According to r²SCAN, luzonite-type In0.25Ga0.75P (space group P-43m, cubic) (at 300 K) has a κ_lat of 61 W/m·K, a lattice contribution to thermal conductivity in the isotopically pure limit of 64 W/m·K, a κ_lat (grain size 100 nm) of 14 W/m·K, a thermal diffusivity due to phonons of 36 mm²/s, a CV of 1.69 MJ/(m³ K) and a heat-capacity-weighted anharmonic linewidth (% of frequency) of 0.46.
According to r²SCAN + SOC, electrons in the conduction band of BaMg4Si3 (space group P4/mmm, tetragonal) (remark: The undoped crystal's own electrons and holes change the coefficient by 10 μV/K or more up to 10²⁰ per cm³ at 300 K, up to 10²⁰ at 600 K and up to 10²⁰ at 900 K, and the second set's often at heavier doping and lower temperature too. Those values, of which some even have their sign reversed, hang on the overlap, and on giving electrons and holes the same relaxation time. r2SCAN can close a real gap. HSE06 gives these bands no gap) has a thermopower at 300 K for a doping level of 1e+18 cm⁻³ of 24 μV/K, a thermopower at 300 K for a doping level of 1e+19 cm⁻³ of 24 μV/K, a thermopower at 300 K for a doping level of 1e+20 cm⁻³ of 17 μV/K and a thermopower at 300 K for a doping level of 1e+21 cm⁻³ of -20 μV/K.
According to r²SCAN, ordered AgAlSe1.5S0.5 (space group C2, monoclinic) (at 300 K) has a 3rd-order/2nd-order force ratio in percent for thermal displacements with classical statistics of 21, a Γ_4ph as a percentage of Γ_total for heat-carrying phonons of 30 and a percentage of κ_lat carried by phonon coherences of 20.
According to r²SCAN + SOC, Al4As4CdSe (space group R3m, rhombohedral) has an intrinsic Saa(900 K) of -508 μV/K and an undoped c-axis Seebeck coefficient at 900 K of -548 μV/K.
At the HSE06 + SOC level, electrons in the conduction band of Ag2AsO6V (space group P-1, triclinic) shows a thermopower at 900 K for a doping level of 1e+18 cm⁻³ of -775 μV/K, a thermopower at 900 K for a doping level of 1e+19 cm⁻³ of -576 μV/K, a thermopower at 900 K for a doping level of 1e+20 cm⁻³ of -377 μV/K and a thermopower at 900 K for a doping level of 1e+21 cm⁻³ of -174 μV/K.
At the HSE06 + SOC level, mobile holes (h⁺) in pyrochlore lanthanum hafnate (space group Fd-3m, cubic) shows a thermopower at 600 K for a doping level of 1e+18 cm⁻³ of 713 μV/K, a thermopower at 600 K for a doping level of 1e+19 cm⁻³ of 515 μV/K, a thermopower at 600 K for a doping level of 1e+20 cm⁻³ of 322 μV/K and a thermopower at 600 K for a doping level of 1e+21 cm⁻³ of 159 μV/K.
According to r²SCAN, Cd3P3Pr (space group P6_3/mmc, hexagonal) (at 300 K) has a κ_lat of 2.4 W/m·K, a lattice contribution to thermal conductivity in the isotopically pure limit of 2.4 W/m·K, a κ_lat (grain size 100 nm) of 1.9 W/m·K, a thermal diffusivity due to phonons of 1.5 mm²/s, a CV of 1.61 MJ/(m³ K) and a heat-capacity-weighted anharmonic linewidth (% of frequency) of 3.9.
At the r²SCAN+U level, CaMo2O4 (space group Pmmn, orthorhombic) shows a volume of 13.4 Å³/atom.
At the HSE06 level, mobile holes (h⁺) in CuNdO8W2 (space group P-1, triclinic) shows a thermopower at 600 K for a doping level of 1e+18 cm⁻³ of 738 μV/K, a thermopower at 600 K for a doping level of 1e+19 cm⁻³ of 540 μV/K, a thermopower at 600 K for a doping level of 1e+20 cm⁻³ of 342 μV/K and a thermopower at 600 K for a doping level of 1e+21 cm⁻³ of 151 μV/K.
According to r²SCAN, Eu2FeH6 (space group Fm-3m, cubic) (at 300 K) has a median phonon mean free path for heat conduction of 100 nm, a median velocity of the phonons responsible for heat conduction of 2.3 km s⁻¹ and a thermal-conductivity-weighted median phonon lifetime of 43 ps.
According to r²SCAN, BiO6SbSr (space group P-31c, trigonal) has a single-axis rms displacement u_rms (Sr, 0 K) of 0.042 angstrom, a single-axis rms displacement u_rms (Bi, 0 K) of 0.029 angstrom, a single-axis rms displacement u_rms (Sb, 0 K) of 0.032 angstrom and a single-axis rms displacement u_rms (O, 0 K) of 0.058 angstrom.
At the r²SCAN level, BBiO5Ti (space group C2/c, monoclinic) (remark: has imaginary modes) shows an optical permittivity ε_opt of 6.08, a refractive index n of 2.47, an optical anisotropy Δn of 0.084, an electronic zero-frequency reflectivity R(0) of 0.179, a high-frequency polarizability α∞ of 13.0 Å³ per formula unit and a maximum polar LO phonon wavenumber of 953 cm⁻¹.
At the r²SCAN+U level, CrF6Ti (space group P-1, triclinic) shows a phonon contribution to the Helmholtz free energy (T = 50 K) of 58 meV atom⁻¹, a phonon contribution to the Helmholtz free energy (T = 100 K) of 56 meV atom⁻¹, a phonon contribution to the Helmholtz free energy (T = 200 K) of 46 meV atom⁻¹, a phonon contribution to the Helmholtz free energy (T = 298 K) of 28 meV atom⁻¹, a phonon contribution to the Helmholtz free energy (T = 600 K) of -64 meV atom⁻¹ and a phonon contribution to the Helmholtz free energy (T = 1000 K) of -244 meV atom⁻¹.
At the r²SCAN level, AlGa2Ni2 (space group P-3m1, trigonal) shows a temperature coefficient of resistivity at 300 K of 0.38 % per K, an electrical resistivity at 77 K of 0.72 μΩ·cm, a 300 K resistivity of a 8 nm line along the most conductive of the three axes of 19 μΩ·cm, a current-weighted MFP at 300 K of 24 nm, a Drude relaxation time at 300 K of 26 fs and a κel at 300 K from the Wiedemann–Franz relation of 120 W/m·K.
According to r²SCAN, O5ScSr2Zn (space group Cmc2_1, orthorhombic) has a single-axis rms displacement u_rms (Sr, 0 K) of 0.040 angstrom, a single-axis rms displacement u_rms (Zn, 0 K) of 0.044 angstrom, a single-axis rms displacement u_rms (Sc, 0 K) of 0.045 angstrom and a single-axis rms displacement u_rms (O, 0 K) of 0.059 angstrom.
According to r²SCAN, CdCu2S4Si (space group I-42m, tetragonal) has an ordinary refractive index of 2.610 and a refractive index for polarisation parallel to the c-axis of 2.606.